## PbSiF6 (space group #166)
HSE06+D3 results
computed band gap: 7.70 eV

## HfOS (space group P213), start: r²SCAN
GW (G0W0@r2SCAN) results
computed band gap: 4.33 eV